{"compound": "Ti4NbN4", "space_group": "I4/m, #87", "method": "r²SCAN", "N(E) within ~0.2 eV of EF [states/eV per atom]": 0.445}